DFT results

1. one Ne atom on free-standing monolayer h-BN with a triangular 16-atom hole (ten B and six N) whose 12 rim atoms are replaced by O, the relaxed defect's two sides differ, and one is called the upper, in its physisorption well on the upper side: r2SCAN+rVV10 z − z_mid (height above the sheet's mid-plane) 1.84 Å, in-plane radial distance r from the defect center 2.96 Å, AIM atomic charge q(Ne) -0.01 e, d_min(guest Ne–sheet O) 3.08 Å, d_min(guest Ne–sheet B) 3.38 Å, max. atomic displacement (sheet) 0.05 Å
2. In adatom on a free-standing 1H-MoS₂ monolayer with a single top-side S vacancy, biaxially stretched by 2%, at the transition state for passing through: r2SCAN+rVV10 (remark: the top is a crossing of two electronic states) Δz from the sheet mid-plane (positive upward) -1.92 Å, Bader partial charge of indium 0.76 e, Hirshfeld spin moment of In 0.02 μB, net magnetic moment (spin) 1 μB, minimum In–S distance 2.28 Å, minimum In–Mo distance 2.54 Å
3. atomic chlorine (one atom) on freestanding 1L 1H-WSe₂ with one vacancy in the top Se sublayer, where it lands from below: r2SCAN+rVV10 z − z_mid (height above the sheet's mid-plane) -4.17 Å, AIM atomic charge q(Cl) -0.44 e, site-projected magnetic moment of Cl inside its PAW sphere 0.33 μB, d_min(guest Cl–sheet Se) 2.59 Å, max. atomic displacement (sheet) 0.08 Å, net spin moment 1 μB
4. one Ca atom on free-standing monolayer 1H-WSe2 with two neighbouring Se vacancies in the upper face, where it lands from below: r2SCAN+rVV10 (remark: this method missed its lab check) Δz from the sheet mid-plane (positive upward) -3.48 Å